{"formula": "HgCdTe2 (100) (P-4m2) [zincblende (110)]/Cu3TaTe4 (110) (P-43m) interface", "xc": "r²SCAN+rVV10 with HSE06 band edges", "valence band offset ΔEv (positive if lower in Cu3TaTe4) [eV]": -0.0574, "conduction band offset ΔEc (positive if lower in Cu3TaTe4) [eV]": -1.26}
{"formula": "Sr2Sn (100) (Pnma)/SiO2 (10-10) (P3221) interface", "xc": "r²SCAN+rVV10 with HSE06 band edges", "valence band offset ΔEv (positive if lower in SiO2) [eV]": 5.53, "conduction band offset ΔEc (positive if lower in SiO2) [eV]": -1.81}
{"formula": "P4/nmm AgLaOS(102) on Fm-3m MgO(100)", "xc": "r²SCAN+rVV10 with HSE06 band edges", "valence band offset ΔEv (positive if lower in MgO) [eV]": 1.67, "conduction band offset ΔEc (positive if lower in MgO) [eV]": -2.63}
{"formula": "Cs2ZrCl6 (111) (Fm-3m)/ZrO2 (111) (Fm-3m) interface", "xc": "r²SCAN+rVV10 with HSE06 band edges", "valence band offset ΔEv (positive if lower in ZrO2) [eV]": -0.471, "conduction band offset ΔEc (positive if lower in ZrO2) [eV]": -0.543}
{"formula": "BP (110) (F-43m)/BaSe (100) (Fm-3m) interface, coincidence cell 2", "xc": "r²SCAN+rVV10 with HSE06 band edges", "valence band offset ΔEv (positive if lower in BaSe) [eV]": 0.195, "conduction band offset ΔEc (positive if lower in BaSe) [eV]": -0.522}
{"formula": "CdS (110) (F-43m)/Dy2O3 (110) (Ia-3) interface", "xc": "r²SCAN+rVV10 with HSE06 band edges", "remark": "4f levels left out", "valence band offset ΔEv (positive if lower in Dy2O3) [eV]": 1.01, "conduction band offset ΔEc (positive if lower in Dy2O3) [eV]": -2.37}
{"formula": "GeTe (100) (Fm-3m)/Dy2O3 (110) (Ia-3) interface", "xc": "r²SCAN+rVV10 with HSE06 band edges", "remark": "4f levels left out", "valence band offset ΔEv (positive if lower in Dy2O3) [eV]": 3.56, "conduction band offset ΔEc (positive if lower in Dy2O3) [eV]": -1.65}
{"formula": "NbFeSb (110) (F-43m)/Sb2Se3 (100) (Pnma) interface", "xc": "r²SCAN+rVV10 with HSE06 band edges", "valence band offset ΔEv (positive if lower in Sb2Se3) [eV]": 0.608, "conduction band offset ΔEc (positive if lower in Sb2Se3) [eV]": 0.523}
{"formula": "Rb2HgO2 (110) (I4/mmm)/GeSe (100) (Pnma) interface", "xc": "r²SCAN+rVV10 with HSE06 band edges", "valence band offset ΔEv (positive if lower in GeSe) [eV]": -2.48, "conduction band offset ΔEc (positive if lower in GeSe) [eV]": -0.420}
{"formula": "R-3 CrCl3(0001) on P63/mmc LiNbO2(0001)", "xc": "r²SCAN+rVV10 with HSE06 band edges", "valence band offset ΔEv (positive if lower in LiNbO2) [eV]": -2.94, "conduction band offset ΔEc (positive if lower in LiNbO2) [eV]": -1.38}
{"formula": "In2Si2O7 (010) (C2/m)/GeTe (111) (Fm-3m) interface", "xc": "r²SCAN+rVV10 with HSE06 band edges", "valence band offset ΔEv (positive if lower in GeTe) [eV]": -3.91, "conduction band offset ΔEc (positive if lower in GeTe) [eV]": 0.588}
{"formula": "AlGaAs2 (100) (P-4m2) [zincblende (110)]/ZrGeTe4 (010) (Cmc21) interface", "xc": "r²SCAN+rVV10 with HSE06 band edges", "valence band offset ΔEv (positive if lower in ZrGeTe4) [eV]": -0.287, "conduction band offset ΔEc (positive if lower in ZrGeTe4) [eV]": 0.825}